Q: What does B2GP-PLYP-D3(BJ)//ωB97X-D3(BJ) give for dissociative electron capture by Zn(CF₃) to form Zn + CF₃⁻ in the gas phase (remark: not checked against measurements)?
A: The thermochemical threshold Eth(0 K) is -1.00 eV.

Task: estimate the r2SCAN-D4//ωB97X-D3(BJ) result for the gas-phase ion-pair formation e⁻ + ZrCpH2 → ZrCpH⁺ + H⁻ + e⁻ (remark: not checked against measurements).
Answer: thermochemical threshold Eth(0 K) 8.20 eV

Q: What does B2GP-PLYP-D3(BJ)//ωB97X-D3(BJ) give for the process InS(g) + e⁻ → In⁺(g) + S(g) + 2e⁻ (remark: not checked against measurements)?
A: The thermochemical threshold Eth(0 K) is 8.77 eV.

Q: What does ωB97M-V//ωB97X-D3(BJ) give for the gas-phase dissociative ionization e⁻ + Si(SiH3)Cl3 → SiCl3⁺ + SiH3 + 2 e⁻ (remark: not checked against measurements)?
A: The thermochemical threshold Eth(0 K) is 11.11 eV.

Q: What does CCSD(T)//ωB97X-D3(BJ) give for the gas-phase dissociative ionization e⁻ + CH2(SiMe3)2 → (CH3)3SiCHSi(CH3)3⁺ (rearranged) + H + 2 e⁻ (parent molecule: bis(trimethylsilyl)methane) (remark: not checked against measurements)?
A: The thermochemical threshold Eth(0 K) is 10.35 eV.

Task: estimate the r2SCAN-D4//ωB97X-D3(BJ) result for dissociative ionization of gaseous Pd(PF₃)₂ to Pd(PF₃)⁺ + PF₃ + 2e⁻ by electron impact (remark: not checked against measurements).
Answer: thermochemical threshold Eth(0 K) 10.01 eV

Task: estimate the B2GP-PLYP-D3(BJ)//ωB97X-D3(BJ) result for the gas-phase dissociative ionization e⁻ + Ru(C2Me2)(CO)4 → Ru(CO)4 + MeC≡CMe⁺ + 2 e⁻ (C2Me2: 2-butyne) (remark: not checked against measurements).
Answer: thermochemical threshold Eth(0 K) 10.48 eV

Q: What does B2GP-PLYP-D3(BJ)//ωB97X-D3(BJ) give for the gas-phase ion-pair formation e⁻ + GeCl2(NCMe) → GeCl(NCMe)⁺ + Cl⁻ + e⁻ (NCMe: acetonitrile) (remark: not checked against measurements)?
A: The thermochemical threshold Eth(0 K) is 6.49 eV.

Q: What does PBE0-D3(BJ)//ωB97X-D3(BJ) give for the gas-phase dissociative ionization e⁻ + GeCl2(NHMe2) → GeCl2 + HNMe2⁺ + 2 e⁻ (remark: not checked against measurements)?
A: The thermochemical threshold Eth(0 K) is 9.21 eV.

Task: estimate the B2GP-PLYP-D3(BJ)//ωB97X-D3(BJ) result for the gas-phase dissociative electron attachment e⁻ + Mo(O)Et → MoEt + O⁻ (remark: not checked against measurements).
Answer: thermochemical threshold Eth(0 K) 4.90 eV

Q: What does B2GP-PLYP-D3(BJ)//ωB97X-D3(BJ) give for the gas-phase dissociative ionization e⁻ + Sn(iPr)(NMe2) → Sn(NMe2)⁺ + iPr + 2 e⁻ (remark: not checked against measurements)?
A: The thermochemical threshold Eth(0 K) is 8.31 eV.

Q: What does B2GP-PLYP-D3(BJ)//ωB97X-D3(BJ) give for the NbF₄(OH₂)⁺ + F + 2e⁻ channel in electron ionization of gaseous NbF₅(OH₂) (remark: not checked against measurements)?
A: The thermochemical threshold Eth(0 K) is 12.66 eV.

Q: What does B2GP-PLYP-D3(BJ)//ωB97X-D3(BJ) give for the reaction IrCl(NH₂)(g) + e⁻ → Ir(NH₂)(g) + Cl⁻(g) (remark: not checked against measurements; a ground state's spin is unsure; spin-contaminated)?
A: The thermochemical threshold Eth(0 K) is 0.27 eV.

Q: What does PBE0-D3(BJ)//ωB97X-D3(BJ) give for the gas-phase dissociative ionization e⁻ + AlF3(SMe2) → AlF3 + Me2S⁺ + 2 e⁻ (remark: not checked against measurements)?
A: The thermochemical threshold Eth(0 K) is 9.77 eV.

Task: estimate the r2SCAN-D4//ωB97X-D3(BJ) result for the gas-phase electron-impact dissociative ionization SnF₄(CO) + e⁻ → F⁺ + SnF₃(CO) + 2e⁻ (remark: not checked against measurements).
Answer: thermochemical threshold Eth(0 K) 22.14 eV

Q: What does r2SCAN-D4//ωB97X-D3(BJ) give for the gas-phase dissociative electron attachment e⁻ + Mg(NEt2)(OH) → Mg(OH)⁻ + NEt2 (remark: not checked against measurements)?
A: The thermochemical threshold Eth(0 K) is 1.72 eV.